First-principles data

Compound & Case & Theory & Remark & Result \\
\hline
a-InGaZnO$_4$ at a low density of 5.53 g/cm³ & O atom (neighbours Ga at 1.85 Å (which has 4 O), In at 2.07 Å (4 O), In at 2.16 Å (5 O); 2.84 Å from the defect) at an O vacancy (charge +2; the missing O was bonded to 1 In, 1 Ga and 1 Zn; nearest metals Ga at 1.8 Å, Zn at 1.8 Å, In at 2.2 Å, Zn at 2.8 Å and Zn at 3.3 Å) & HSE06 ΔSCF on r2SCAN geometries & not checked against measurements; a learned potential made the glass; without the cell's charged background, about 0.2 eV higher per unit of positive charge & core-electron binding energy shift ΔCEBE of O 1s from the O mean in the defect-free film 0.02 eV \\
the third transition state in the aqueous cleavage of the Si-C bond of Si(OSiH3)(OH)2-CH3 (a cluster model of a low-k organosilicate) by water & 3 further explicit waters, in pure water, associative path; at this point: Si-C breaks and 2 H transfers & B3LYP-D4/C-PCM & - & d(Si–C) for the bond to the leaving group 2.296 Å; unsigned wavenumber of the imaginary mode 1204 cm⁻¹ \\